Calculated properties

Within PBEsol, trigonal Hf$_2$Ni$_4$ZnIn(10$\bar{1}$0) (space group P$\bar{3}$m1, no. 164) (slab thickness = 3.6 Å) is found to have a work function of 3.92 eV.
Within r2SCAN, tetragonal YCuOSe(100) (space group P4/nmm, no. 129) (slab thickness = 9.6 Å) is found to have a conduction band minimum below the vacuum level of 2.51 eV.
Within PBEsol, tetragonal Ti$_8$Fe$_6$IrRh (space group I4/mmm, no. 139) is found to have a bulk elastic modulus of 210 GPa.
tetragonal ZnAt$_2$ (space group I$\bar{4}$2d, no. 122) was studied in HSE06, where its unit-cell edge length a equals 6.683 Å and its c equals 11.72 Å.